Computed values

At the PET-OMat-S (machine-learned potential) level, NiCuSi (F-43m, cubic) shows a longitudinal speed of sound in a polycrystal of 5.125 km/s, a transverse speed of sound in a polycrystal of 1.441 km/s and an elastic Debye temperature of 206.2 K.
In experiments on CdTe (F-43m), the longitudinal speed of sound is 3.08 km/s, the transverse speed of sound is 1.7 km/s (zincblende, 300 K) and the Debye temperature is 164 K (sphalerite, 0 K). According to PET-OMat-S (machine-learned potential), CdTe has a longitudinal speed of sound in a polycrystal of 3.061 km/s, a transverse speed of sound in a polycrystal of 1.528 km/s and an elastic Debye temperature of 154.1 K.
At the vdW-DF-C09 level, CsKMg₂F₆ (Fm-3m, cubic) shows a longitudinal speed of sound in a polycrystal of 6.045 km/s, a transverse speed of sound in a polycrystal of 3.579 km/s and an elastic Debye temperature of 490.6 K.
At the PET-OMAD-S (machine-learned potential) level, In₄SbAsP₂ (P-42m, tetragonal) shows a longitudinal speed of sound in a polycrystal of 4.090 km/s, a transverse speed of sound in a polycrystal of 2.202 km/s and an elastic Debye temperature of 240.3 K.
As measured, CdO (Fm-3m) has a Debye temperature of 450 K. At the LDA level, monteponite (CdO) shows a longitudinal speed of sound in a polycrystal of 5.607 km/s, a transverse speed of sound in a polycrystal of 2.755 km/s and an elastic Debye temperature of 398.1 K.
According to revPBE, zinc-blende Si₀.₅Ge₀.₅ has a longitudinal speed of sound in a polycrystal of 6.439 km/s, a transverse speed of sound in a polycrystal of 3.975 km/s and an elastic Debye temperature of 460.3 K.
Experimentally, Nb (Im-3m) has a longitudinal speed of sound of 5100 m/s (bcc, 293 K), a transverse speed of sound of 2.1 km/s (polycrystal, 293 K) and a Debye temperature of 275 K (bcc, calorimetric, approximate). According to PET-OMAD-S (machine-learned potential), Nb (Im-3m) has a longitudinal speed of sound in a polycrystal of 4.486 km/s, a transverse speed of sound in a polycrystal of 1.589 km/s and an elastic Debye temperature of 206.8 K.
According to PET-OMAD-S (machine-learned potential), In2Ga4P2Sb3As (P1) has a longitudinal speed of sound in a polycrystal of 4.195 km/s, a transverse speed of sound in a polycrystal of 2.329 km/s and an elastic Debye temperature of 259.9 K.
In the lab, InN (P63mc) shows a Debye temperature of 674 K (300 K). According to r2SCAN, zinc-blende InN (remark: doubtful) has a longitudinal speed of sound in a polycrystal of 5.487 km/s, a transverse speed of sound in a polycrystal of 2.696 km/s and an elastic Debye temperature of 360.6 K.
At the PET-OMAD-S (machine-learned potential) level, In₃Ga₃P₃SbAs₂ (Cm, monoclinic) shows a longitudinal speed of sound in a polycrystal of 4.357 km/s, a transverse speed of sound in a polycrystal of 2.357 km/s and an elastic Debye temperature of 268.1 K.
Experiment gives C (Fd-3m) a longitudinal speed of sound of 18.299 km/s (diamond), a transverse speed of sound of 12.8 km/s (diamond) and a Debye temperature of 2200 K (diamond, single crystal, calorimetric). At the PBEsol level, diamond (C) shows a longitudinal speed of sound in a polycrystal of 18.03 km/s, a transverse speed of sound in a polycrystal of 12.19 km/s and an elastic Debye temperature of 2231 K.
According to PBEsol, HfZr₃Pt₄Ge₄ (P-43m, cubic) has a longitudinal speed of sound in a polycrystal of 4.743 km/s, a transverse speed of sound in a polycrystal of 2.438 km/s and an elastic Debye temperature of 303.9 K.
According to PBE, ordered LaMg₀.₂₅Zn₀.₇₅ (Im-3m, cubic) has a longitudinal speed of sound in a polycrystal of 3.554 km/s, a transverse speed of sound in a polycrystal of 2.003 km/s and an elastic Debye temperature of 219.3 K.
According to SevenNet-0 (machine-learned potential), Al₄BSbAs₄ (Imm2, orthorhombic) has a longitudinal speed of sound in a polycrystal of 5.216 km/s, a transverse speed of sound in a polycrystal of 2.749 km/s and an elastic Debye temperature of 325.3 K.
At the PET-MAD-S 1.6+D3(BJ) (machine-learned potential) level, Al₂B₃As₂P₃ (Cm, monoclinic) shows a longitudinal speed of sound in a polycrystal of 7.755 km/s, a transverse speed of sound in a polycrystal of 4.751 km/s and an elastic Debye temperature of 628.4 K.
According to r2SCAN, ordered Mg₂Si₀.₇₅Ge₀.₂₅ (Pm-3m, cubic) has a longitudinal speed of sound in a polycrystal of 7.408 km/s, a transverse speed of sound in a polycrystal of 4.709 km/s and an elastic Debye temperature of 556.9 K.